Sc3VO6 (space group R-3), Ti substituting for V (site 2 of 2), 1 in 4 by WC => net spin moment of the cell 7 μB, largest spin moment on one atom 2.236 μB
Ti-Nb compound Ti2Nb, (001) film, thickness ~13 Å, Ta replacing the outermost Ti atoms by PBEsol => mean distance to the nearest neighbour 2.758 Å, height between the outermost atoms 11.63 Å, distance from a replaced site to the nearest atom of the rest of the film 2.718 Å